- Y<sub>5</sub>NiAu<sub>4</sub> (P4/mmm), (110) face, film 9.9 angstroms in thickness: r2SCAN average nearest-neighbor distance 2.879 Å, film thickness measured between the outermost atomic centers 7.820 Å, shortest nearest-neighbor distance 2.642 Å